formula; symmetry; theory; result
C₁₁H₉F₂N₃O₂; P2₁; r²SCAN+rVV10; "N 2p electron count per atom (filled states) 3.1; nitrogen 2p band centre (filled states only, valence band top at zero) -4.12 eV; F 2p electron count per atom (filled states) 5.3; fluorine 2p band centre (filled states only, valence band top at zero) -5.47 eV"
Ga₂NiYb; Cmcm; r2SCAN meta-GGA; "Yb 5d electron count per atom (filled states) 2.0; occupied Yb 5d band centre relative to E_F -3.50 eV; Yb 4f electron count per atom (filled states) 13.7; occupied Yb 4f band centre relative to E_F -0.29 eV; Ni 3d electron count per atom (filled states) 8.9; occupied Ni 3d band centre relative to E_F -2.00 eV"